DFT results

When Mo on In's site in bixbyite In2O3 (Ia-3) (charge +2, spin 1/2, on the In site with 6 O at a mean 2.19 Å, about C2 symmetry, nucleus: In with 6 O at 2.16 to 2.31 Å, 3.82 Å from the atom with the most spin, mean of 2 alike) is calculated with DFT-HSE06, the indium-115 quadrupole coupling constant eQV_zz/h is 173 MHz, the electric field gradient asymmetry parameter is 0.44 and the Voronoi spin population of the atom is 0.001 electrons.